DFT results

We ran DFT-PBE on hexagonal Pt2Si3 [P63/mmc] (biaxial ε_∥ = +2.4%, (0001) plane) (remark: without LO-TO splitting) and found that its maximum zone-center phonon frequency (no LO-TO splitting) is 322 cm^-1.

When vacancy-ordered double perovskite dicesium tin hexaiodide (biaxially strained by +1% in the (110) plane, cell otherwise fixed) is calculated with PBE+D3, the theoretical bandgap energy is 0.30 eV.

When rhombohedral ordered Sn0.5Ge0.5Te [R-3m] (biaxial ε_∥ = +1.2%, (0001) plane) is calculated with DFT-PBEsol, the V/N is 28.7 Å3/atom.

We ran DFT (LDA) on hexagonal TaMoS4 [P-6m2] (biaxial ε_∥ = +1.2%, (0001) plane) and found that its electronic DOS in a window of about ±0.2 eV centered on the Fermi energy is 0.402 states/eV per atom.